Simulation summary

MACE-MPA-0 (machine-learned potential) run on Cu8Ru [I4/mmm] finished: elastic constant C44 = 88.76 GPa, Poisson's ratio (Hill average) = 0.339, longitudinal speed of sound in a polycrystal = 4.847 km/s, transverse speed of sound in a polycrystal = 2.394 km/s, elastic Debye temperature = 346.6 K
vdW-DF-C09 run on RhSn2 [Fm-3m] finished: elastic constant C44 = 28.43 GPa, Poisson's ratio (Hill average) = 0.367, longitudinal speed of sound in a polycrystal = 4.158 km/s, transverse speed of sound in a polycrystal = 1.903 km/s, elastic Debye temperature = 229.2 K